BiY₄Sb₃ (Cmmm, #65); r2SCAN; longest distance from Sb to its first shell of neighbours 3.120 Å
carbon tetrabromide (C2/c, #15), pressure: 8 GPa; RS-DDH; calculated smallest direct gap 4.335 eV
Mn2C (I4/mcm); r2SCAN (remark: doubtful); density of states within about 0.2 eV of the Fermi level 0.560 states/eV per atom
Ni₄Pd₃ (Imm2, #44), spin polarisation off; HSE06 (remark: doubtful: it includes the strain energy of another functional's geometry); energy relative to the ferromagnetic start 661.6 meV per Ni atom
RuMnCaSi₂ (I-4m2, #119), parallel magnetic moments; HISS; density of states within about 0.4 eV of the Fermi level 0.302 states/eV per atom; spin polarisation near the Fermi level -17.23 %; largest spin moment on one atom 3.771 μB
Cu₂Ru₃Ba (P6/mmm, #191); PBEsol; calculated band gap 0.0 eV
Al₄NiPtRu₂ (P4mm, #99); LDA; volume 13 Å³ per atom
W₂La₈Te₄SeS (C2/m, #12); optB88-vdW (remark: doubtful: it includes the strain energy of another functional's geometry); energy of formation -1.0 eV per atom
Ru₂Te (P6₃/mmc, #194); SevenNet-l3i5 (machine-learned potential); lowest optical phonon at the zone centre (negative if imaginary) 88.25 cm⁻¹
InNi₂La (Amm2, #38); PBEsol; energy of formation -0.4 eV per atom
PtP (R-3m, #166), -1.5% biaxial strain parallel to (0001); PBEsol; calculated band gap 0.0 eV
Sc2InP (R-3m); PBEsol; density of states within about 0.2 eV of the Fermi level 0.552 states/eV per atom; mean Fermi velocity 4.331 10⁵ m/s